DFT results

With TASK on r²SCAN geometries, we obtain for Zn₂SnO₄ (P₄₁₂₂), with 12.5% of Zn replaced by Sb (3.1 × 10^21 cm^-3) (ordered neutral dopants, site CN = 4 (O neighbors), undoped-host lattice (r2SCAN), site sym. 2, w/o SOC) (remark: not checked against measurements) a calculated mean energy of the impurity band in the gap (above the valence band edge) of 1.18 eV, a calculated bottom of the impurity band in the gap (above the valence band edge) of 0.34 eV, a calculated top of the impurity band in the gap (above the valence band edge) of 1.60 eV, a filling of the impurity band in the gap of 100 %, a share on Sb of the impurity band in the gap of 29 % and a share on Sb's neighbors of the impurity band in the gap of 50 %.
Calculations on GaP (F-43m) with O on 6.25% of the P sites (1.5×10²¹ cm⁻³) (periodic array of neutral dopants, at the undoped r2SCAN lattice, no spin-orbit coupling) with r²SCAN (remark: not checked against measurements) yield a calculated mean energy of the impurity band in the gap (above the valence band edge) of 1.36 eV, a calculated bottom of the impurity band in the gap (above the valence band edge) of 0.76 eV, a calculated top of the impurity band in the gap (above the valence band edge) of 1.55 eV, a filling of the impurity band in the gap of 50 %, a share on O of the impurity band in the gap of 8 % and a share on O's neighbors of the impurity band in the gap of 38 %.